Calculated properties

[HSE06] Ge (germanium) (P4₂/mnm) (remark: doubtful: it includes the strain energy of another functional's geometry): ΔE vs. the cubic diamond phase = 102.8 meV/atom
[PET-OMat-S (machine-learned potential)] Al₂GaAs₃ (C222₁): incompressibility = 64 GPa
[r2SCAN] InZn₂Sr (F4̄3m): lowest zone-center optical phonon frequency (negative if imaginary) = 68.47 cm⁻¹
[RS-DDH] Zn₂SSe (P4̄m2): calculated lowest direct band-gap energy E_dir = 2.780 eV
[r2SCAN] Zn₂WTi₃ (P4/mmm), using the Ti₃WAl₂ cell parameters: mean nearest-neighbor separation = 2.744 angstrom, mean distance between the zinc site and the 14 closest atoms = 2.951 angstrom
[PBEsol0] PtGeTe (P213): cell volume per atom = 19.9 Å³/atom
[PBEsol+D3(BJ)] Be₂CaPAs (I4mm): calculated band-gap energy = 0.52 eV
[PET-OMat-S (machine-learned potential)] Cs2NaAlBr6 (Fm-3m): longitudinal sound velocity vl (polycrystalline) = 2.644 km s⁻¹, isotropic aggregate VS = 1.492 km s⁻¹, Debye temperature from elastic constants = 152.6 K